First-principles data

formula, space group, functional, remark, mixing energy relative to Rb2TeSe2 and Rb2SSe2 in the Cmc21 structure [meV per atom]
Rb4TeSSe4, No. 8, PBEsol+D3(BJ), doubtful: it includes the strain energy of another functional's geometry, 5.619